Simulation summary

DFT (r2SCAN) predicts that In1 Sr2 [Pnma, no. 62] has an electrons per atom (filled shells, In 5s) of 1.7, a band centre from the Fermi level (filled shells, In 5s) of -5.00 eV, an electrons per atom (filled shells, In 5p) of 3.5 and a band centre from the Fermi level (filled shells, In 5p) of -0.79 eV.

DFT (r2SCAN) predicts that La2 Ru1 Sr1 [R$\bar{3}$m, no. 166] has an electrons per atom (filled shells, La 5d) of 2.1, a band centre from the Fermi level (filled shells, La 5d) of -1.59 eV, an electrons per atom (filled shells, La 4f) of 0.2, a band centre from the Fermi level (filled shells, La 4f) of -1.58 eV, an electrons per atom (filled shells, Ru 4d) of 7.5 and a band centre from the Fermi level (filled shells, Ru 4d) of -1.81 eV.